First-principles data

r2SCAN, harmonic gives YSi [Pnma] a lowest optical phonon frequency ω_opt(Γ) in r2SCAN (< 0 if imaginary) of 129 cm⁻¹, a r2SCAN maximum zone-center phonon frequency without the nonanalytic correction of 345 cm⁻¹, a minimum r2SCAN phonon frequency at cell-doubling zone-boundary points (negative if imaginary) of 77 cm⁻¹, a largest-magnitude imaginary frequency in the r2SCAN phonon spectrum (shown as negative, 0 if none) of 0 cm⁻¹, a highest r2SCAN phonon frequency of 346 cm⁻¹ and a mode-averaged phonon frequency ω_avg from the r2SCAN meta-GGA of 209 cm⁻¹. r2SCAN, harmonic predicts that CaTbScO₄ [Pnma] has a lowest optical phonon frequency ω_opt(Γ) in r2SCAN (< 0 if imaginary) of 66 cm⁻¹, a r2SCAN maximum zone-center phonon frequency without the nonanalytic correction of 603 cm⁻¹, a minimum r2SCAN phonon frequency at cell-doubling zone-boundary points (negative if imaginary) of 65 cm⁻¹, a largest-magnitude imaginary frequency in the r2SCAN phonon spectrum (shown as negative, 0 if none) of 0 cm⁻¹, a highest r2SCAN phonon frequency of 647 cm⁻¹ and a mode-averaged phonon frequency ω_avg from the r2SCAN meta-GGA of 327 cm⁻¹. r2SCAN, harmonic predicts that hexagonal Ta₂N [P3̄1m] has a lowest optical phonon frequency ω_opt(Γ) in r2SCAN (< 0 if imaginary) of 114 cm⁻¹, a r2SCAN maximum zone-center phonon frequency without the nonanalytic correction of 618 cm⁻¹, a minimum r2SCAN phonon frequency at cell-doubling zone-boundary points (negative if imaginary) of 61 cm⁻¹, a largest-magnitude imaginary frequency in the r2SCAN phonon spectrum (shown as negative, 0 if none) of 0 cm⁻¹, a highest r2SCAN phonon frequency of 631 cm⁻¹ and a mode-averaged phonon frequency ω_avg from the r2SCAN meta-GGA of 296 cm⁻¹. r2SCAN+D4, harmonic gives GeTe₂ [P6₃mc] a lowest optical phonon frequency ω_opt(Γ) in r2SCAN (< 0 if imaginary) of 16 cm⁻¹, a r2SCAN maximum zone-center phonon frequency without the nonanalytic correction of 174 cm⁻¹, a minimum r2SCAN phonon frequency at cell-doubling zone-boundary points (negative if imaginary) of 11 cm⁻¹, a largest-magnitude imaginary frequency in the r2SCAN phonon spectrum (shown as negative, 0 if none) of 0 cm⁻¹, a highest r2SCAN phonon frequency of 174 cm⁻¹ and a mode-averaged phonon frequency ω_avg from the r2SCAN meta-GGA of 96 cm⁻¹.